DFT results

r²SCAN+rVV10//rev-vdW-DF2 run on CNH(ads) → CN(ads) + H(ads) on the Ru(0001) surface (remark: not checked against measurements) finished: reaction energy at infinite separation of the adsorbed species = -0.31 eV
optB88-vdW//rev-vdW-DF2 run on the reaction Si2H6* → 2 SiH3* on Mo(110) precovered with 4.5 N(CH3)2 per nm², 1.12 nm² cell (remark: not checked against measurements; it may split as it lands; the layer rearranges into a higher form than its reference, and a lower one may exist) finished: reaction energy at infinite separation of the adsorbed species = -2.47 eV